Simulation summary

amorphous In-Ga-Zn oxide (In:Ga:Zn = 1:1:4), O atom (bonded to 1 In, 1 Ga and 2 Zn; 3.04 Å from the defect) at an O vacancy holding one H (charge -1; as H on metal; the missing O was bonded to 1 In and 3 Zn; nearest metals Zn at 1.6 Å, Zn at 1.8 Å, In at 2.0 Å, Zn at 2.1 Å and Zn at 3.5 Å)
functional: HSE06 on r2SCAN geometries
remark: such values missed their lab check; a learned potential made the glass; it may ionize in a larger cell; metals trap two of the electrons, and in HSE06 such forms are almost never as stable as charge +1; the sign means little, as η is near 1
¹⁷O quadrupole coupling constant (C_Q): -1.87 MHz

amorphous In-Ga-Zn oxide (In:Ga:Zn = 4:2:3), O atom (bonded to 1 Ga and 2 Zn at 1.83 to 1.92 Å), defect-free, quenched sample 6
functional: r2SCAN meta-GGA
remark: such values missed their lab check; a learned potential made the glass
¹⁷O quadrupole coupling constant (C_Q): 3.58 MHz
EFG asymmetry parameter η: 0.38

In-Ga-Zn oxide (amorphous, 1:1:2 metal atomic ratio), O atom (bonded to 3 In and 1 Zn; 3.00 Å from the defect) at an O vacancy (charge 0; the missing O was bonded to 3 In and 1 Zn; nearest metals In at 1.8 Å, Zn at 1.8 Å, In at 2.2 Å, In at 2.9 Å and Zn at 3.7 Å)
functional: r2SCAN meta-GGA
remark: such values missed their lab check; a learned potential made the glass
¹⁷O quadrupole coupling constant (C_Q): -1.71 MHz
EFG asymmetry parameter η: 0.36

In-Ga-O in the amorphous phase (In:Ga at. ratio 2:1), O atom (bonded to 2 In and 1 Ga; 3.21 Å from the defect) at an O vacancy (charge 0; the missing O was bonded to 2 In and 1 Ga; nearest metals In at 1.5 Å, In at 1.8 Å, Ga at 1.9 Å, Ga at 3.5 Å and In at 3.6 Å)
functional: HSE06 on r2SCAN geometries
remark: such values missed their lab check; a learned potential made the glass
¹⁷O quadrupole coupling constant (C_Q): 5.30 MHz

low-density amorphous InGaZnO4 (5.53 g/cm³), O atom (bonded to 1 In, 2 Ga and 1 Zn at 1.83 to 2.24 Å), pristine, quenched model 2
functional: r2SCAN meta-GGA
remark: such values missed their lab check; a learned potential made the glass
¹⁷O quadrupole coupling constant (C_Q): -3.13 MHz
EFG asymmetry parameter η: 0.78

amorphous In-Zn oxide (In:Zn = 1:1), O atom (bonded to 1 In and 3 Zn at 1.95 to 2.15 Å), defect-free, quenched sample 3
functional: r2SCAN with semicore states
remark: such values missed their lab check; a learned potential made the glass
¹⁷O quadrupole coupling constant (C_Q): 2.81 MHz

In-Zn-O in the amorphous phase (In:Zn at. ratio 1:2), O atom (bonded to 1 In and 2 Zn; to 2 In and 2 Zn without the defect; 2.76 Å from the defect) at an O vacancy (charge +2; the missing O was bonded to 3 In and 2 Zn; nearest metals Zn at 2.2 Å, In at 2.4 Å, In at 2.4 Å, Zn at 2.4 Å and In at 2.6 Å)
functional: r2SCAN meta-GGA
remark: such values missed their lab check; a learned potential made the glass
¹⁷O quadrupole coupling constant (C_Q): -2.65 MHz
EFG asymmetry parameter η: 0.82

amorphous form of Ga2O3, O atom (bonded to 3 Ga at 1.83 to 1.99 Å) (the higher in coupling of 2 such), pristine, quenched model 4
functional: LAK on r2SCAN geometries
remark: such values missed their lab check; a learned potential made the glass
¹⁷O quadrupole coupling constant (C_Q): 6.30 MHz

amorphous In-Ga-Zn oxide (In:Ga:Zn = 2:1:3), O atom (bonded to 2 In, 1 Ga and 1 Zn; 3.41 Å from the defect) at an O vacancy (charge 0; the missing O was bonded to 2 In and 2 Zn; nearest metals Zn at 1.6 Å, In at 1.7 Å, In at 2.4 Å, Zn at 2.4 Å and Zn at 3.7 Å)
functional: HSE06 on r2SCAN geometries
remark: such values missed their lab check; a learned potential made the glass
¹⁷O quadrupole coupling constant (C_Q): -2.51 MHz

amorphous In-Ga oxide (In:Ga = 1:1), O atom (bonded to 1 In and 2 Ga at 1.85 to 2.10 Å), defect-free, quenched sample 3
functional: LAK on r2SCAN geometries
remark: such values missed their lab check; a learned potential made the glass
¹⁷O quadrupole coupling constant (C_Q): 5.26 MHz

In-Ga-Zn oxide (amorphous, 1:4:1 metal atomic ratio), O atom (bonded to 2 Ga and 1 Zn at 1.85 to 2.04 Å), pristine, quenched model 1
functional: HSE06 on r2SCAN geometries
remark: such values missed their lab check; a learned potential made the glass
¹⁷O quadrupole coupling constant (C_Q): 5.11 MHz

In-Ga-Zn oxide (amorphous, 1:3:6 metal atomic ratio), O atom (bonded to 3 Zn; to 4 Zn without the defect; 3.87 Å from the defect) at interstitial H (charge -1; as a hydroxyl; nearest metals Ga at 2.3 Å, Zn at 2.4 Å, Zn at 2.5 Å, Zn at 2.6 Å and Zn at 2.6 Å)
functional: HSE06 on r2SCAN geometries
remark: such values missed their lab check; a learned potential made the glass; metals trap two of the electrons, and in HSE06 such forms are almost never as stable as charge +1; includes a lasting rearrangement of the glass
¹⁷O quadrupole coupling constant (C_Q): -1.82 MHz

amorphous In2O3, O atom (bonded to 3 In at 2.08 to 2.22 Å), defect-free, quenched sample 3
functional: HSE06 on r2SCAN geometries
remark: such values missed their lab check; a learned potential made the glass
¹⁷O quadrupole coupling constant (C_Q): 5.66 MHz

amorphous In-Ga-Zn oxide (In:Ga:Zn = 3:1:1), O atom (bonded to 4 In; 2.93 Å from the defect) at interstitial H (charge -1; as a hydroxyl; nearest metals In at 2.7 Å, In at 2.8 Å, In at 2.9 Å, In at 3.0 Å and Zn at 3.1 Å)
functional: LAK on r2SCAN geometries
remark: such values missed their lab check; a learned potential made the glass; metals trap two of the electrons, and in HSE06 such forms are almost never as stable as charge +1; includes a lasting rearrangement of the glass
¹⁷O quadrupole coupling constant (C_Q): 2.41 MHz

In-Ga-Zn oxide (amorphous, 5:1:6 metal atomic ratio), O atom (bonded to 1 Ga and 3 Zn at 1.86 to 2.27 Å), pristine, quenched model 1
functional: r2SCAN meta-GGA
remark: such values missed their lab check; a learned potential made the glass
¹⁷O quadrupole coupling constant (C_Q): 2.74 MHz
EFG asymmetry parameter η: 0.49

In-Ga-Zn oxide (amorphous, 3:1:2 metal atomic ratio), O atom (bonded to 3 In and 1 Zn at 2.01 to 2.23 Å), pristine, quenched model 4
functional: r2SCAN with semicore states
remark: such values missed their lab check; a learned potential made the glass
¹⁷O quadrupole coupling constant (C_Q): -1.66 MHz

amorphous In-Ga oxide (In:Ga = 1:2), O atom (bonded to 3 Ga; 3.52 Å from the defect) at interstitial H (charge +1; as a hydroxyl; nearest metals Ga at 2.4 Å, Ga at 2.4 Å, Ga at 2.7 Å, Ga at 2.8 Å and Ga at 3.0 Å)
functional: LAK on r2SCAN geometries
remark: such values missed their lab check; a learned potential made the glass; includes a lasting rearrangement of the glass
¹⁷O quadrupole coupling constant (C_Q): 5.67 MHz

In-Zn-O in the amorphous phase (In:Zn at. ratio 5:1), O atom (bonded to 3 In; 2.86 Å from the defect) at an O vacancy holding two H (charge 0; as two H on metals; the missing O was bonded to 3 In; nearest metals In at 2.0 Å, In at 2.1 Å, In at 2.3 Å, In at 2.8 Å and In at 3.3 Å)
functional: r2SCAN meta-GGA
remark: such values missed their lab check; a learned potential made the glass
¹⁷O quadrupole coupling constant (C_Q): 5.65 MHz
EFG asymmetry parameter η: 0.18

In-Ga-Zn oxide (amorphous, 2:3:1 metal atomic ratio), O atom (bonded to 1 In and 2 Ga; 3.00 Å from the defect) at an O vacancy (charge +2; the missing O was bonded to 1 In, 1 Ga and 1 Zn; nearest metals In at 2.8 Å, Zn at 2.9 Å, Ga at 3.1 Å, In at 3.3 Å and Ga at 3.5 Å)
functional: HSE06 on r2SCAN geometries
remark: such values missed their lab check; a learned potential made the glass; includes a lasting rearrangement of the glass
¹⁷O quadrupole coupling constant (C_Q): 6.53 MHz

In-Ga-Zn oxide (amorphous, 2:1:2 metal atomic ratio), O atom (bonded to 3 In; 2.98 Å from the defect) at interstitial H (charge -1; as H on metal; nearest metals Zn at 1.8 Å, In at 1.8 Å, Zn at 3.0 Å, Ga at 3.0 Å and In at 3.0 Å)
functional: HSE06 on r2SCAN geometries
remark: such values missed their lab check; a learned potential made the glass; usually not the lowest form at this charge; includes a lasting rearrangement of the glass
¹⁷O quadrupole coupling constant (C_Q): 4.94 MHz

amorphous Ga-Zn oxide (Ga:Zn = 1:5), O atom (bonded to 1 Ga and 2 Zn; 3.35 Å from the defect) at interstitial H (charge -1; as a hydroxyl; nearest metals Zn at 2.3 Å, Zn at 2.4 Å, Ga at 2.5 Å, Zn at 2.5 Å and Zn at 2.6 Å)
functional: LAK on r2SCAN geometries
remark: such values missed their lab check; a learned potential made the glass; it may ionize in a larger cell; metals trap two of the electrons, and in HSE06 such forms are almost never as stable as charge +1; includes a lasting rearrangement of the glass; the sign means little, as η is near 1
¹⁷O quadrupole coupling constant (C_Q): -3.30 MHz

In-Ga-Zn oxide (amorphous, 1:2:1 metal atomic ratio), O atom (bonded to 1 In, 1 Ga and 1 Zn; 2.85 Å from the defect) at interstitial H (charge -1; as H on metal; nearest metals Ga at 1.7 Å, Zn at 1.7 Å, Ga at 2.5 Å, Zn at 2.7 Å and Ga at 3.0 Å)
functional: r2SCAN meta-GGA
remark: such values missed their lab check; a learned potential made the glass; usually not the lowest form at this charge; includes a lasting rearrangement of the glass
¹⁷O quadrupole coupling constant (C_Q): 5.93 MHz
EFG asymmetry parameter η: 0.02

In-Ga-Zn oxide (amorphous, 2:2:1 metal atomic ratio), O atom (bonded to 1 In, 1 Ga and 2 Zn at 1.90 to 2.21 Å), pristine, quenched model 6
functional: r2SCAN meta-GGA
remark: such values missed their lab check; a learned potential made the glass
¹⁷O quadrupole coupling constant (C_Q): 2.92 MHz
EFG asymmetry parameter η: 0.34

Ga-Zn-O in the amorphous phase (Ga:Zn at. ratio 5:1), O atom (bonded to 3 Ga; 3.95 Å from the defect) at an O vacancy (charge 0; the missing O was bonded to 2 Ga and 2 Zn; nearest metals Zn at 1.6 Å, Ga at 1.6 Å, Zn at 2.2 Å, Ga at 2.3 Å and Ga at 3.2 Å)
functional: HSE06 on r2SCAN geometries
remark: such values missed their lab check; a learned potential made the glass; the sign means little, as η is near 1
¹⁷O quadrupole coupling constant (C_Q): 4.24 MHz